{"compound": "ordered La2Si1.5Ge0.5O7", "space_group": "Pm, no. 6", "method": "r2SCAN", "V/N [Å3/atom]": 15.1}
{"compound": "SrIr2O6", "space_group": "P-31m, no. 162", "method": "r2SCAN", "V/N [Å3/atom]": 14.1}
{"compound": "ordered In0.25Al0.75P0.75As0.25", "space_group": "Pmm2, no. 25", "method": "TM", "V/N [Å3/atom]": 22.0}
{"compound": "TiRh2Al", "space_group": "I4/mmm, no. 139", "method": "OFR2", "V/N [Å3/atom]": 13.9}
{"compound": "Be2Zn2TeSe3", "space_group": "Pm", "system": "+1% biaxial strain in the (100) plane", "method": "PET-MAD-S 1.6 (machine-learned potential)", "V/N [Å3/atom]": 21.6}
{"compound": "SnPtS3Te", "space_group": "Pm, no. 6", "method": "PET-OMat-S+D3(BJ) (machine-learned potential)", "remark": "doubtful: it relaxed to a cell whose proportions differ from the given one's by over 8%", "V/N [Å3/atom]": 21.9}
{"compound": "BaRh2Zn", "space_group": "R-3m, no. 166", "method": "MS-PBEl", "V/N [Å3/atom]": 23.7}
{"compound": "NaScCdCl6", "space_group": "P3", "method": "HSE06", "V/N [Å3/atom]": 22.6}
{"compound": "CuAgCdSnS2Se2", "space_group": "P1", "method": "r2SCAN+D3(BJ)", "V/N [Å3/atom]": 24.0}
{"compound": "Sr2YAgF8", "space_group": "I4/mmm, no. 139", "method": "HSE06", "V/N [Å3/atom]": 15.5}
{"compound": "Ag2Zn2TeO6", "space_group": "C2/m", "method": "OFR2", "V/N [Å3/atom]": 13.9}
{"compound": "MgY2SiO6", "space_group": "R-3, no. 148", "method": "PBE0", "V/N [Å3/atom]": 10.2}